interstitial In near the interface of amorphous HfO2 on amorphous InGaZn4O7, 6.0 Å into the amorphous HfO2 from interface 1, bonded to 6 O at charge +3, bonded to 1 Hf + 3 O at charge +1 by HSE06 hybrid DFT (remark: one site in one model; one charge is only metastable; not converged with the cell's size; this method missed its lab check; includes rebonding) → charge transition level above the a-InGaZn4O7 VBM for +2 → +3, at the fixed geometry of the initial charge state 2.62 eV, E_relax after vertical transition (+2 → +3) 1.37 eV, mass-weighted displacement ΔQ between charge states +3 and +2 10.4 amu^½ Å
near-interfacial F_i defect in an a-Al2O3/a-InGaZn4O7 stack, 3.7 Å into the amorphous Al2O3 from interface 1, bonded to 1 Al at charge +1, bonded to 2 Al at charge -1 by HSE06 hybrid DFT (remark: one site in one model; a metastable level; the glass itself may hold the carrier; this method missed its lab check) → charge transition level above the a-InGaZn4O7 VBM for 0 → -1, at the fixed geometry of the initial charge state 2.24 eV, E_relax after vertical transition (0 → -1) 1.67 eV, mass-weighted displacement ΔQ between charge states 0 and -1 3.0 amu^½ Å